First-principles data

At the TM level, an As(Te) center in RbCsTeSe (space group P3m1) (substitution level 1/9) shows a total magnetic moment per cell of 1 Bohr magnetons and a maximum spin magnetic moment on a single atom of 0.296 Bohr magnetons. At the PBEsol level, a V(Y)[0] center (site 1 of 2) in Y3Sc2AlN6 (yttrium scandium aluminum nitride) (space group C2/m) (simulation box of 36 atoms) (remark: doubtful: the moment doesn't fit the electron count, so bands are partly filled on this k-mesh) shows a total magnetic moment per cell of 1.258 Bohr magnetons and a maximum spin magnetic moment on a single atom of 0.172 Bohr magnetons. According to r2SCAN, a Cu(Ti) center in geikielite (magnesium titanate) (12.5% Cu doping) has a total magnetic moment per cell of 1 Bohr magnetons and a maximum spin magnetic moment on a single atom of 0.559 Bohr magnetons. According to HSE06, BaMnZnSe3 (space group Cmcm) has a total magnetic moment per cell of 30 Bohr magnetons and a maximum spin magnetic moment on a single atom of 4.673 Bohr magnetons. According to r²SCAN+D3(BJ), Ti substituting for Ga (site 2 of 2) in CaGa4O7 (space group C2/c) (1 in 8) has a total magnetic moment per cell of 0.944 Bohr magnetons and a maximum spin magnetic moment on a single atom of 0.576 Bohr magnetons. According to r²SCAN+D3(BJ)-ATM, a Re(Ga) center (6-fold site) in Ga2GeO5 (space group Pnnm) (substitution level 1/8) (remark: doubtful: the moment doesn't fit the electron count, so bands are partly filled on this k-mesh) has a total magnetic moment per cell of 2.292 Bohr magnetons and a maximum spin magnetic moment on a single atom of 1.306 Bohr magnetons. According to LDA, a H(i)[0] center in Fr2ZnTe2 (francium zinc telluride) (space group C2/c) (simulation box of 30 atoms) has a total magnetic moment per cell of 1 Bohr magnetons. According to PBEsol+U, a Ce(Ta) center in Ta2O5 (tantalum pentoxide) (space group Pmmn) (25% Ce doping) (remark: doubtful: the moment doesn't fit the electron count, so bands are partly filled on this k-mesh) has a total magnetic moment per cell of 0.786 Bohr magnetons and a maximum spin magnetic moment on a single atom of 0.212 Bohr magnetons. At the PBEsol+SOC level, a Cr(Si) center in Ag4SiO4 (silver orthosilicate) (space group P4_2/n) (substitution level 1/4) shows a total magnetic moment per cell of 1.999 Bohr magnetons, a maximum spin magnetic moment on a single atom of 1.522 Bohr magnetons and a largest magnitude of the atomic orbital moment μL of 0.024 Bohr magnetons. According to PBEsol, a neutral As vacancy (next to 2 Ga and 2 In) in In3Ga5P5As3 (space group Pmm2) (32-atom cell) (remark: doubtful) has a total magnetic moment per cell of 0.333 Bohr magnetons and a maximum spin magnetic moment on a single atom of 0.029 Bohr magnetons. According to r²SCAN+D3(BJ)-ATM, a Mg(Sc) center in ScGaAlN3 (scandium gallium aluminum nitride) (space group Cmc2_1) (substitution level 1/4) (remark: doubtful: the moment doesn't fit the electron count, so bands are partly filled on this k-mesh) has a total magnetic moment per cell of 0.860 Bohr magnetons and a maximum spin magnetic moment on a single atom of 0.224 Bohr magnetons. According to LDA, a Rh(Si) center in HP3-silicon disulfide (substitution level 1/8) has a total magnetic moment per cell of 1 Bohr magnetons and a maximum spin magnetic moment on a single atom of 0.419 Bohr magnetons. At the HSE06 level, a Mn(V) center in VZr2CN2 (space group P3m1) (substitution level 1/4) shows a total magnetic moment per cell of 4.905 Bohr magnetons and a maximum spin magnetic moment on a single atom of 3.410 Bohr magnetons. At the r2SCAN level, a Sc(Sn) center in Sn2TiO4 (tin titanium oxide) (space group P4_2/mbc) (substitution level 1/8) shows a total magnetic moment per cell of 0.944 Bohr magnetons and a maximum spin magnetic moment on a single atom of 0.283 Bohr magnetons. According to LDA, Au substituting for Mg in SrMg2H6 (space group P4/mmm) (1 in 8) (remark: doubtful: the moment doesn't fit the electron count, so bands are partly filled on this k-mesh) has a total magnetic moment per cell of 0.776 Bohr magnetons and a maximum spin magnetic moment on a single atom of 0.184 Bohr magnetons. At the AK13 level, Hg substituting for In in InGaZnO4 (space group R3m) (1 in 4) shows a total magnetic moment per cell of 1 Bohr magnetons and a maximum spin magnetic moment on a single atom of 0.148 Bohr magnetons. According to TASK, a Cr(Pd)[0] center in a sheet of CrPd2O6 (chromium palladium oxide) (simulation box of 27 atoms) has a total magnetic moment per cell of 8 Bohr magnetons and a maximum spin magnetic moment on a single atom of 2.512 Bohr magnetons. According to MS1, a V(Cd)[0] center (next to 1 Se and 3 Te) in Cd5SSeTe3 (space group Cm) (simulation box of 30 atoms) has a total magnetic moment per cell of 0.098 Bohr magnetons and a maximum spin magnetic moment on a single atom of 0.033 Bohr magnetons. At the r2SCAN level, a V(O)[0] center (next to 1 Mn) in MnY2AsO8 (space group I-4m2) (simulation box of 36 atoms) shows a total magnetic moment per cell of 8 Bohr magnetons and a maximum spin magnetic moment on a single atom of 3.032 Bohr magnetons. At the DD-r²SCANH level, a Ta(Zn) center in wurtzite zinc selenide (space group P6_3mc) (4.17% Ta doping) shows a total magnetic moment per cell of 3 Bohr magnetons. According to PBEsol, a Ca(Th)[0] center in CaThI6 (calcium thorium iodide) (space group R-3) (simulation box of 32 atoms) (remark: doubtful: the moment doesn't fit the electron count, so bands are partly filled on this k-mesh) has a total magnetic moment per cell of 1.753 Bohr magnetons and a maximum spin magnetic moment on a single atom of 0.162 Bohr magnetons. According to r2SCAN, S substituting for Cl in Na3CrCl6 (space group P-31c) (1 in 24) (remark: doubtful) has a total magnetic moment per cell of 11 Bohr magnetons and a maximum spin magnetic moment on a single atom of 2.833 Bohr magnetons. According to PBEsol, a Ba(La) center in lanthanum stannate pyrochlore (substitution level 1/8) (remark: doubtful: the moment doesn't fit the electron count, so bands are partly filled on this k-mesh) has a total magnetic moment per cell of 0.661 Bohr magnetons and a maximum spin magnetic moment on a single atom of 0.054 Bohr magnetons. At the vdW-DF-C09 level, a Ge(As) center (6-fold site) in BaAs2O6 (space group C2/c) (substitution level 1/8) (remark: doubtful) shows a total magnetic moment per cell of 0.332 Bohr magnetons and a maximum spin magnetic moment on a single atom of 0.042 Bohr magnetons.